crystal & symmetry & case & functional & maximum dynamically screened moment of a d shell in the paramagnetic state [Bohr magnetons] & max. d-shell μ_inst [Bohr magnetons] \\
\hline
tetragonal Fe2Pt9Au & P4/mmm & - & PBEsol+DMFT & 2.932 & 3.068 \\
trigonal VSnS3Te & P3m1 & neutral vanadium monovacancy, 24-atom simulation cell & PBEsol+DMFT & 0.859 & 1.938 \\
L12 TiAl3 & - & - & PBEsol+DMFT & 0.172 & 1.655 \\
rhombohedral perovskite LaCuO3 & - & - & PBEsol+DMFT & 0.110 & 0.941 \\
cubic CoV & Pm-3m & manganese-for-cobalt substitution, 1 out of 16 & PBEsol+DMFT & 0.902 & 1.984 \\
monoclinic LaCoN3 & C2/m & - & PBEsol+DMFT & 0.131 & 1.372 \\
cubic Mn2FeSn & F-43m & (1 1 0) slab, 6.3 Å thick film & PBEsol+DMFT & 3.731 & 3.842 \\
orthorhombic Cr2Pd2Ag3Au & Fmmm & - & PBEsol+DMFT & 4.524 & 4.581 \\
orthorhombic FeCoNi4 & Pmm2 & - & PBEsol+DMFT & 2.341 & 2.651 \\
3R-CuAlO2 & - & - & PBEsol+DMFT & 0.000 & 0.365 \\
rhombohedral Ti8C5 & R-3m & chlorine-for-carbon substitution (site 2 of 3), x_Cl = 5% & PBEsol+DMFT & 0.099 & 1.579 \\
cubic Ni4AuS8 & F-43m & - & PBEsol+DMFT & 0.116 & 1.126 \\